According to HSE06 ΔSCF on r2SCAN+rVV10 geometries, a surface Zr atom (bonded to 6 O, and to O of the adsorbate; 1.8 Å below the adsorbate-free surface's top heavy atom) beside reacted acetylacetone (enol) (split into C5H7O2 (on Zr) and H (on O)) on hydroxylated ($\bar{1}$11) face of monoclinic-phase ZrO$_{2}$ bearing 4.5 bridging OH groups per square nanometer (adsorbed at an areal density of 0.75/nm²) (remark: its lab check passed, but had no case like this; other products may be lower; less sure for a transition metal in a compound) has a zirconium 3d5/2 core-electron binding energy shift (ΔCEBE) from the same level in the substrate of 0.13 eV.